Calculated properties

Q: What does r2SCAN+SOC give for pyrite iridium(IV) oxide?
A: The mean density of states in a window of roughly ±0.4 eV centred on EF is 0.588 states/eV per atom.

Q: What does hybrid DFT (HSE06) give for Au13In3 (P-6m2, hexagonal) (remark: doubtful)?
A: The mean density of states in a window of roughly ±0.4 eV centred on EF is 0.243 states/eV per atom.

Task: estimate the HSE12s result for Pb replacing Sn (Pb_Sn) in Sr2Ni4SnAs3 (P-4m2, tetragonal) (1 out of 4).
Answer: mean density of states in a window of roughly ±0.4 eV centred on EF 0.422 states/eV per atom

Q: What does BEEF-vdW give for TiVO4 (Pmc2_1, orthorhombic)?
A: The mean density of states in a window of roughly ±0.4 eV centred on EF is 0.149 states/eV per atom, the spin polarization P close to the Fermi level is 89.45 % and the largest atomic spin magnetic moment is 0.978 μ_B.

Q: What does r2SCAN+D3(BJ) give for neutral Pd on the Ag site (Pd_Ag) (next to 2 Ag, 8 Pd and 2 Sn) in Pd6Ag5Sn (P2/m, monoclinic) (24-atom simulation cell)?
A: The mean density of states in a window of roughly ±0.4 eV centred on EF is 0.328 states/eV per atom.

Q: What does DFT (LDA) give for the neutral Mo self-interstitial (Mo_i) in Ti7MoCN3 (Cm, monoclinic) (36-atom simulation cell)?
A: The mean density of states in a window of roughly ±0.4 eV centred on EF is 0.563 states/eV per atom.

Task: estimate the optB86b-vdW result for MoCr2 (Fd-3m).
Answer: mean density of states in a window of roughly ±0.4 eV centred on EF 1.354 states/eV per atom

Q: What does DFT (r2SCAN) give for Fe replacing Rh (Fe_Rh) (13-fold site) in Mg5Rh6P (C2/m, monoclinic) (1 out of 12)?
A: The mean density of states in a window of roughly ±0.4 eV centred on EF is 0.290 states/eV per atom, the spin polarization P close to the Fermi level is -10.47 %, the total spin magnetic moment of the cell is 3.463 μ_B and the largest atomic spin magnetic moment is 3.197 μ_B.

Task: estimate the v2-sregTM result for Zr4AuSnC2 (P-6m2, hexagonal).
Answer: mean density of states in a window of roughly ±0.4 eV centred on EF 0.530 states/eV per atom

Task: estimate the DFT (r2SCAN) result for MnFeSi2 (P4/mmm, tetragonal) (remark: doubtful: a missing or small moment may come from starting with too little spin, or none).
Answer: mean density of states in a window of roughly ±0.4 eV centred on EF 0.699 states/eV per atom

Q: What does DFT (r2SCAN) give for Si replacing Ga (Si_Ga) (11-fold site) in Mg7Ga4 (P-6m2, hexagonal) (1 out of 12)?
A: The mean density of states in a window of roughly ±0.4 eV centred on EF is 0.277 states/eV per atom.

Q: What does optB88-vdW give for Br replacing S (Br_S) in Y5SnS4 (I4/m, tetragonal) (1 out of 12)?
A: The mean density of states in a window of roughly ±0.4 eV centred on EF is 0.411 states/eV per atom.